| Compound | Space group | System | Method | Result |
|---|---|---|---|---|
| Hf2GaN | P63/mmc | dilute Os solute | DFT (r2SCAN) | Os solution energy E_sol 0.42 eV; enthalpy of solution of Os at saturation 1.33 eV; change in supercell volume due to one Os atom -0.6 Å³ |
| Ba₄Nb₆O₁₉ | I23 | - | evGW0 from r2SCAN | minimum direct band gap (evGW0) 3.38 eV |
| HfBeSi | P6₃/mmc | - | DFT (r2SCAN) | elongation of the Wulff shape 1; flatness of the equilibrium crystal shape 1.049; mean specific surface energy of the Wulff polyhedron 2.15 J/m^2; E_f of a 5 nm nanoparticle -0.442 eV/atom; equilibrium crystal shape (ECS) sphericity Ψ 0.93 |
| nickel disilicide | Fm3̄m | - | DFT (r2SCAN) | rms electron velocity at the Fermi level 7.34 10⁵ m/s; ωp (E ∥ a) 5.46 eV; plasma frequency for light polarized along b 5.46 eV; c-axis plasma frequency 5.46 eV |